DFT results

* bare Ru(0001) compared with AlN(0001) (0.75 ML NH2 and 0.25 ML NH3 on the top-layer Al sites), initial uptake of (1-ethyl-1,4-cyclohexadiene)(ethylbenzene)ruthenium with no inhibitor, at 10 Pa precursor: transition-state theory on optB88-vdW//r2SCAN+rVV10 (no better than guessing on published processes) (remark: r2SCAN+rVV10 missed its lab check on sticking probabilities; first steps on ideal surfaces, not a film's selectivity; this approach missed its lab check on selectivity; uptake on AlN is rough; uptake on Ru(0001) may be too high) log10 of the relative uptake rate on Ru(0001) versus AlN at 150 °C 20.7, log10 of the relative uptake rate on Ru(0001) versus AlN at 250 °C 18.2, log10 of the relative uptake rate on Ru(0001) versus AlN at 350 °C 16.5